Within DFT (LDA), Sc4Ga2O (space group I4/mmm) (remark: doubtful: it includes the strain energy of another functional's geometry) is found to have an E_form of -1.39 eV atom⁻¹. Y8InSe4 (space group I4/m) was studied in DFT-PBEsol, where its E_form equals -1.17 eV atom⁻¹. ClCs2I5Nb (space group I4mm) was studied in DFT (LDA) (remark: doubtful: it includes the strain energy of another functional's geometry), where its E_form equals -1.38 eV atom⁻¹. CdHg4MgSe4Te6Zn4 (space group P1) was studied in PBEsol+D3 (remark: doubtful: it includes the strain energy of another functional's geometry), where its E_form equals -0.34 eV atom⁻¹. Co2Ni3 (space group C2/m) was studied in DFT-PBEsol, where its E_form equals 0.00 eV atom⁻¹. Within rVV10, S2Se6SnTiZr2 (space group P1) is found to have an E_form of -1.04 eV atom⁻¹. AgBa6Mg5 (space group Cmmm) was studied in DFT-PBEsol, where its E_form equals -0.08 eV atom⁻¹. Within DFT-PBEsol, Cu2InAlS2Se2 (space group C2) is found to have an E_form of -0.58 eV atom⁻¹.